| crystal | case | functional | remark | result |
|---|---|---|---|---|
| dissociation of adsorbed Ta(CH₃O)₅(NH) to adsorbed Ta(CH₃O)₄(NH) and CH₃O on N-terminated ε-TaN(101̄1) | - | r²SCAN+rVV10//rev-vdW-DF2 | the same calculation in rev-vdW-DF2 missed its lab check | E_a from the adsorbed reactant 0.09 eV |
| reaction Al(CH3)2Cl* → Al(CH3)Cl* + CH3* on Al-terminated RuAl(100) precovered with 1.9 dmbd per nm² | 1.61 nm² cell, dmbd: 2,3-dimethylbutadiene | optB88-vdW//rev-vdW-DF2 | the same calculation in rev-vdW-DF2 missed its lab check on clean surfaces' barriers | E_a from the adsorbed reactant 0.80 eV; transition-state energy relative to the gas-phase reactant -0.84 eV |
| reaction Rh(acac)(cod)* → Rh(cyclo[CH2CH2CHCHCH2CHCHCH])(acac)* + H* on Rh(211) precovered with 7.9 NH per nm² | 1.78 nm² cell, acac: acetylacetonate, cod: 1,5-cyclooctadiene | rev-vdW-DF2 | this method missed its lab check on clean surfaces' barriers; the surface itself rearranges | E_a from the adsorbed reactant 1.39 eV |
| reaction MoCp(CO)2(NO)* → Mo(CO)2(NO)* + (Cp)* on Mo(111) | - | r²SCAN+rVV10//rev-vdW-DF2 | the same calculation in rev-vdW-DF2 missed its lab check; an adsorbate's ring lies on the surface, and has nearly left its metal; it probably has a faster way to split | E_a from the adsorbed reactant 0.84 eV |
| reaction SiBr* → Br* + Si* on Si-terminated Mo₅Si₃(110) | - | optB88-vdW//rev-vdW-DF2 | the same calculation in rev-vdW-DF2 missed its lab check | E_a from the adsorbed reactant 0.75 eV |
| formation of 2 CH* from C₂H₂* on the Si termination of HfSi(210) (cell axes ordered b < c < a) | - | rev-vdW-DF2 | this method missed its lab check | E_a from the adsorbed reactant 1.28 eV; transition-state energy relative to the gas-phase reactant -1.13 eV |
| the reaction Ti(CH3NCH2)(N(CH3)2)Cl2* → Ti(N(CH3)2)Cl2* + CH3NCH2* on Si/Ti-terminated Ti5Si3(0001) | - | r²SCAN+rVV10//rev-vdW-DF2 | the same calculation in rev-vdW-DF2 missed its lab check; run without spin, with rev-vdW-DF2's change with spin added; the program warned about an electronic state | E_a from the adsorbed reactant 0.09 eV |
| CH₃NC(CH₂)N* → CH₂CN* + CH₃N* on Al-terminated NiAl(100) | - | optB88-vdW//rev-vdW-DF2 | the same calculation in rev-vdW-DF2 missed its lab check | E_a from the adsorbed reactant 1.15 eV |
| reaction ScCp3* → Sc(cyclo[CCHCHCHCH])Cp2* + H* on Al/Sc-terminated Al3Sc(111) precovered with 2.5 CH3CH(CH2)CH3 per nm² | slab cell with a surface area of 2.03 nm² | optB88-vdW//rev-vdW-DF2 | the same calculation in rev-vdW-DF2 missed its lab check on clean surfaces' barriers | E_a from the adsorbed reactant 0.45 eV; change in transition-state energy from the clean surface, with both energies relative to the gas -0.83 eV |
| the reaction Ti(N(CH3)2)2Cl2* → Ti(N(CH3)2)2Cl* + Cl* on Al-terminated Al3Ti(110) precovered with 2.9 CH3CH(CH2)CH3 per nm² | 1.4 nm² cell | RPBE//rev-vdW-DF2 | the layer rearranges into a higher form than its reference, and a lower one may exist; the barrier may be too high, as the path starts above the reactants' lowest state; the search may have missed a lower arrangement of the layer; the reactant is unbound in this method, so this means little | E_a from the adsorbed reactant 0.33 eV |
| dissociation of adsorbed AlCl₂F into AlClF* and Cl* on Al-terminated Ni₂Al₃(101̄1) | - | optB88-vdW//rev-vdW-DF2 | the same calculation in rev-vdW-DF2 missed its lab check | E_a from the adsorbed reactant 0.49 eV; transition-state energy relative to the gas-phase reactant -2.18 eV |
| reaction Ru(C6H6)(chd)* → Ru(chd)* + C6H6* on Ru(10-15) precovered with 11.8 H per nm² | 1.69 nm² cell, chd: 1,3-cyclohexadiene | r²SCAN+rVV10//rev-vdW-DF2 | the same calculation in rev-vdW-DF2 missed its lab check on clean surfaces' barriers; an adsorbate's ring lies on the surface, and has nearly left its metal | E_a from the adsorbed reactant 0.48 eV |
| the reaction SiF2N(CH3)2* → N(CH3)2* + SiF2* on Si/Ti-terminated C54-TiSi2(131) (axes a < b < c) | - | rev-vdW-DF2 | this method missed its lab check | E_a from the adsorbed reactant 0.51 eV |
| the reaction SiH3CH3* → CH3* + SiH3* on Co/Si-terminated CoSi(100) precovered with 1.3 iPr-amd per nm² | 1.56 nm² cell, iPr-amd: N,N'-diisopropylacetamidinate | optB88-vdW//rev-vdW-DF2 | the same calculation in rev-vdW-DF2 missed its lab check on clean surfaces' barriers; it may split as it lands; the barrier may be too high, as the path starts above the reactants' lowest state | E_a from the adsorbed reactant 1.07 eV |
| Al(CH₃)₃I(ads) → Al(CH₃)₃(ads) + I(ads) on Al/Cu-terminated η2-CuAl(001) in the b < c < a axis setting | - | rev-vdW-DF2 | this method missed its lab check; only an estimate, as no saddle converged | E_a from the adsorbed reactant 0.40 eV |
| reaction Al(MeCp)I2* → AlI2* + (MeCp)* on Al-terminated D023-ZrAl3(110) | - | optB88-vdW//rev-vdW-DF2 | the same calculation in rev-vdW-DF2 missed its lab check | E_a from the adsorbed reactant 0.19 eV; transition-state energy relative to the gas-phase reactant -2.32 eV |